adsorbate-free anatase TiO2(101), etch step *OH + *OH → *O + H2O(g) (H2O forming from OH and a neighbouring OH; once the site has reacted with 2 HF), 1.16 nm² cell by HSE06-D3(BJ)//r2SCAN+rVV10 (remark: not checked against measurements; the initial surface may have a lower form) => ΔE_rxn (to separated products) 1.14 eV, reaction energy excluding product desorption 0.34 eV
Cl substituting for Si at the (110) twin boundary in MnP-type NiSi, 2.94 solute atoms per nm² by PBEsol + Landauer transport (remark: the same calculation in r2SCAN missed its lab check on pure metals' clean boundaries) => excess specific resistance relative to the clean boundary 0.67 fΩ m², specific resistance 1.82 fΩ m², 1 − T̄ (T̄ = mean electron transmission probability) 52.8 %, Landauer conductance divided by cross-sectional area 0.2907 ×10¹⁵ S/m²
dried a-SiO2 with strained, exposed Si atoms and 1.4 free OH groups per nm², surface O atom (bonded to Si, and to Ta of the adsorbate; 1.1 Å below the adsorbate-free surface's top heavy atom) beside reacted TaCl5 (inserted into a surface Si-O bond), coverage 0.69 per nm² by HSE06 ΔSCF on r2SCAN+rVV10 geometries (remark: its lab check passed, but had no case like this; one small patch, and a learned potential made the glass; the surface is metastable, as it has a lower form; other products may be lower) => oxygen 1s ionisation energy referred to the adsorbate-free surface's vacuum level after calibration against a single measured line 537.21 eV, O 1s relative binding energy (substrate line set to zero) -0.95 eV
the gas-phase dissociation InMe3(NH3) → InMe2(NH3) + CH3 by ωB97M-V//ωB97X-D3(BJ) (remark: not checked against measurements) => dissociation energy at 0 K 2.86 eV